At the PET-OMAD-S (machine-learned potential) level, a neutral Sb-on-Sn antisite (site 3 of 3) in Ag10Cu2Sn3Sb (Pm) (32-atom cell, from the pure elements) shows a defect formation energy of 0.28 eV.

According to PBE, the neutral arsenic vacancy in InGaNAs (P3m1) (36-atom cell, from the pure elements) (remark: doubtful: it includes the strain energy of another functional's geometry) has a defect formation energy of 1.24 eV.

At the PBE level, neutral antisite germanium on the silicon sublattice (site 4 of 4) in GeSi2 (P-1) (24-atom cell, Ge-rich) shows a defect formation energy of 0.08 eV.

According to PBEsol, a neutral native lutetium interstitial in LuScFe4O8 (C2/m) (28-atom cell, from the pure elements) (remark: not the ground state; doubtful) has a defect formation energy of -3.46 eV.